DFT results

LDA gives a 2D form of VZr$_2$Se$_6$ (remark: doubtful: it includes the strain energy of another functional's geometry) a formation energy from the elements of -1.0 eV per atom.
SCAN predicts that Si substituting for Ga (next to 1 N) in Ga$_2$NP [No. 156] (25% Si) (remark: doubtful) has a density of states within about 0.4 eV of the Fermi energy of 0.174 states/eV per atom.
r²SCAN predicts that the (100) Cu$_2$SrSb$_2$ surface [No. 129] (4.6 Å film) has a density of states within about 0.2 eV of the Fermi energy of 0.394 states/eV per atom.
PET-OMat-S+D3(BJ) (machine-learned potential) predicts that Mg2Zn2Br3Cl5 [P1] has a Voigt–Reuss–Hill shear modulus of 12.15 GPa, a Young's modulus E in the Hill approximation of 31.09 GPa, a max. Γ phonon freq. (computed cell) of 321.4 cm-1, an enthalpy of mixing ΔH$_{mix}$ from the C2/m end members MgZnCl$_4$ and MgZnBr$_4$ of 7.272 meV atom⁻¹ and an isotropic Poisson ratio (VRH) of 0.279.
r²SCAN+rVV10 gives the (100) NiRuGe$_2$ surface [No. 4] (9.5 Å film) a DOS at the Fermi level of 0.500 states/eV per atom.
PBEsol predicts that the (110) TaTiSi$_4$ surface [No. 22] (6.2 Å film) has an average nearest-neighbour interatomic distance of 2.443 Å, a slab thickness between the outermost nuclei of 5.545 Å and a minimum interatomic distance of 2.375 Å.
SevenNet-l3i5 (machine-learned potential) gives TiV3O8 [P2/m] a Voigt–Reuss–Hill shear modulus of 88.36 GPa, a Young's modulus E in the Hill approximation of 234.4 GPa and an isotropic Poisson ratio (VRH) of 0.327.
PET-OMat-S (machine-learned potential) predicts that Zn substituting for In (next to 6 Sb) in InSb [No. 63] (1 in 12) has an energy of substitution of 0.4 eV.